[r2SCAN molecular dynamics] fluorinated monoclinic HfO2(-111) surface with 18.3 F atoms per nm², recoil ejection of F from the surface, outermost F coordinated to 1 Hf of the surface, one run after a 7.656 eV kick straight out along the normal, lateral cell area 1.31 nm², 0 K: local moment μ_F (within atomic spheres, t = 6.35 fs) = 0.00 μ_B, local moment μ_F (within atomic spheres, t = 13.81 fs) = 0.00 μ_B, local moment μ_F (within atomic spheres, t = 21.24 fs) = 0.00 μ_B, local moment μ_F (within atomic spheres, t = 31.92 fs) = 0.23 μ_B, local moment μ_F (within atomic spheres, t = 44.6 fs) = 0.38 μ_B, local moment μ_F (within atomic spheres, t = 58.98 fs) = 0.45 μ_B
[PBEsol on HSE06 geometries] monoclinic O2Zr, nitrogen–aluminum defect pair (NO–AlZr), charge -1, spin 1/2, on the O site with 3 Zr at a mean 2.09 Å, about C1 symmetry, nucleus: Zr with 6 O at 2.05 to 2.31 Å and 1 N at 2.22 Å, 2.22 Å from the atom with the most spin (remark: this charge is never the stable one; the isotropic part lacks core polarization): anisotropic component (A∥ − A_iso)/2 of the ⁹¹Zr hyperfine tensor = -0.53 MHz
[r2SCAN ΔSCF on r2SCAN+rVV10 geometries] hydroxylated wz-ZnO(0001) (5.6 μ-OH nm⁻²), surface Zn atom (bonded to 4 O; 1.2 Å below the adsorbate-free surface's top heavy atom; one of 3 alike) beside reacted B2H6 (rearranged), adsorbed at an areal density of 0.92/nm² (remark: its lab check passed, but had no case like this; the slab has an unscreened polarization field; other products may be lower): final-state contribution to the Zn 2p3/2 core-level shift relative to the substrate peak = 0.20 eV
[harmonic transition-state theory on RPBE//rev-vdW-DF2] Si2H6* + Cl* → SiH3SiH2* + HCl* on the Si-terminated TiSi(210) surface (b < c < a) (remark: only an estimate, as no saddle converged): log10(k_rev/s⁻¹) at 300 °C, per site at unit coverages = 9.0
[RPBE//r2SCAN+rVV10] In-adatom-stabilized clean InN(000-1)-(2×2) surface, reaction InCH3(g) → InCH3* (adsorption of a growth species), slab model with a 1.30 nm² lateral cell (remark: not checked against measurements; a bond of the slab itself opens): ΔE_ads (negative when energetically favorable) = -2.53 eV
[rev-vdW-DF2] amorphous SiO2 with 4.1 OH per nm², band of the C-H stretch of CH bonded to two C and Ru (5 modes per cell) at the reacting site before the step O-H* + O-Ru(C5H5)* → (O)2Ru* + CpH (earlier: RuCp2 binds at O-H and loses Cp as CpH), 1.5 nm² cell (remark: such values missed their lab check in r2SCAN+rVV10; one small patch, and a learned potential made the glass): harmonic band position averaged over modes with intensities as weights = 3122 cm-1
[PBEsol ΔSCF on r2SCAN+rVV10 geometries] adsorbate-free (111) surface of CoSi2 with Si/Co/Si as its top three atomic layers, surface Si atom (bonded to 3 Co and 3 Si, and to N of the adsorbate; 0.1 Å below the adsorbate-free surface's top heavy atom) beside intact adsorbed benzotriazole, adsorbed at an areal density of 0.91/nm² (remark: its lab check passed, but had no case like this): Si 2p3/2 BE (vs. E_F, one-point calibration to experiment) = 99.85 eV, Si 2p3/2 BE shift from the substrate signal = 0.28 eV
[r2SCAN-D4//ωB97X-D3(BJ)] precursor complex for the gas-phase MoI4 + SiH2 → Mo(SiH2I)I3 insertion, S = 1 (remark: not checked against measurements): 298 K enthalpy referenced to the isolated reactants = -117.1 kJ mol⁻¹
[LAK on r2SCAN geometries] amorphous InGaZnO_x (In/Ga/Zn molar ratio 1/4/1), O atom (bonded to 1 In, 2 Ga and 1 Zn; 3.94 Å from the defect) at an O vacancy holding one H (charge -1; as H on metal; the missing O was bonded to 1 In, 2 Ga and 1 Zn; nearest metals Zn at 2.1 Å, In at 2.2 Å, Ga at 2.2 Å, Ga at 2.8 Å and Zn at 3.1 Å) (remark: such values missed their lab check; a learned potential made the glass; it may ionize in a larger cell; metals trap two of the electrons, and in HSE06 such forms are almost never as stable as charge +1; the sign means little, as η is near 1): NQCC C_Q for ¹⁷O = 1.30 MHz
[PW6B95-D3(BJ)//ωB97X-D3(BJ)] protonolysis reaction Mo(NH2)2Cl3(g) + NH3(g) → Mo(NH2)3Cl2(g) + HCl(g) (remark: the same calculation in ωB97M-V missed its lab check on activation energies; the saddle lies below the separated products): Δ‡H at 298 K (doublet PES, referenced to separated reactants) = 12.0 kJ mol⁻¹
[rev-vdW-DF2] uncovered (110) face of molybdenum, band of the bend of CH bonded to two C and Mo (mixed with the C-C stretch of CH bonded to two C and Mo; the higher in wavenumber of 2 such; one mode per cell) at the reacting site before the step C5H5* + H* → CpH (earlier: CpH dissociates at a bond to H), computational cell 1.1 nm² in area (remark: such values missed their lab check in r2SCAN+rVV10): harm. freq. = 1318 cm-1
[r2SCAN with semicore states] amorphous InGaZnO_x (In/Ga/Zn molar ratio 5/1/6), O atom (bonded to 1 In and 3 Zn at 1.94 to 2.22 Å), pristine structure from quench run 5 (remark: such values missed their lab check; a learned potential made the glass): NQCC C_Q for ¹⁷O = 1.32 MHz
[PBEsol ΔSCF on r2SCAN+rVV10 geometries] uncovered (0001) face of ruthenium, C atom (bonded to 2 H, O and C; one of 4 alike) of intact adsorbed Hf(OEt)4, adsorbed at an areal density of 0.63/nm² (remark: not checked against measurements): core-level C 1s binding-energy shift (relative to C bonded to 2 H, O and C in gaseous Hf(OEt)4, after adding the adsorbate-free surface's work function) = -0.93 eV
[HSE06 ΔSCF on r2SCAN+rVV10 geometries] adsorbate-free Si(111) (2×2) surface with adatoms and rest atoms, surface Si atom (bonded to 3 Si, and to B of the adsorbate; 1.2 Å below the adsorbate-free surface's top heavy atom) beside reacted BCl3 (split into BCl2 (on Si) and Cl (on Si)), adsorbed at an areal density of 0.65/nm² (remark: its lab check passed, but had no case like this; the real surface's full reconstruction is left out; other products may be lower): BE(Si 2p3/2) relative to E_vac of the surface prior to adsorption (single-line experimental calibration) = 103.97 eV, Si 2p3/2 BE shift from the substrate signal = -0.14 eV
[RPBE//rev-vdW-DF2] CH3CH(CH3)O adsorbed on Co(0001) (remark: the same calculation in rev-vdW-DF2 missed its lab check): formation energy taking CH4(g), H2O(g) and H2(g) as reference states = 2.54 eV
[HSE06] wurtzite AlN in P6_3mc, hexagonal, titanium–magnesium defect pair (TiAl–MgAl), charge-state-specific ground-state geometry (remark: not checked against measurements): min eig(P_ij), elastic dipole tensor, q = -1, E_F − E_VBM = 0 (positive for expansion) = 2.0 eV, intermediate principal component of the defect elastic dipole in charge state -1, Fermi energy at the valence-band maximum, positive for a defect that expands the host = 18.8 eV, largest principal value of the elastic dipole tensor in charge state -1 with the Fermi level at the VBM (positive for lattice expansion) = 19.7 eV